DFT results

Formula  Symmetry  System  Theory  Result
CdHg3S3Te  Pmn21  -  HSE06 hybrid DFT  calculated band gap 0.66 eV
Cd4 S4 Te1 Zn1  Imm2  -  PET-MAD-S 1.6 (machine-learned potential)  volume 25.8 Å³/atom
YZrCu2  Amm2  -  HISS  density of states within about 0.2 eV of the Fermi level 0.739 states/eV per atom; mean Fermi velocity 2.518 10⁵ m/s
At1 La3 O4  P4/mmm  -  r2SCAN+D3(BJ)-ATM  volume 21.2 Å³/atom
Sr6HfO8  Fm-3m  -  SevenNet-0 (machine-learned potential)  lowest optical phonon at the zone centre (negative if imaginary) 71.41 cm⁻¹
Br2 O2 Sm1 Y1  Imma  -  rVV10  largest spin moment on one atom 4.948 μB
C3 Si2 Ta1  P3m1  -  DFT-LDA  volume 11.3 Å³/atom
Ge1 Pt1 Zr1  F$\bar{4}$3m  at a pressure of 1.5 GPa  HSE06 hybrid DFT  calculated band gap 1.62 eV
Hf4 N1  Pm$\bar{3}$m  -  GGA-PBEsol  density of states within about 0.2 eV of the Fermi level 0.809 states/eV per atom; shear modulus (Hill average) 91.31 GPa; Young's modulus (Hill average) 230.2 GPa; elastic constant C11 260.5 GPa; elastic constant C12 110.0 GPa; elastic constant C44 103.9 GPa
Ge2 O8 Si1 Sn1  Immm  -  SevenNet-l3i5 (machine-learned potential)  bulk modulus 196 GPa
Ag4 Co1  I4/m  -  BEEF-vdW  volume 17.3 Å³/atom
Cl3 H3 S1 Se2 Zr3  Cm  -  MACE-MPA-0+D3(BJ) (machine-learned potential)  formation energy -1.40 eV/atom